DFT results

Within r2SCAN+rVV10, initially bare Cu(100), after adsorbing 3.9 Cl per nm² (1.01 nm² cell) (remark: from a provisional projection) is found to have a mean ICOHP per Cl–Cu bond, added Cl with 4 Cu neighbours of -0.93 eV and a ⟨ICOBI⟩(Cl–Cu), added Cl, CN_Cu = 4 of 0.12.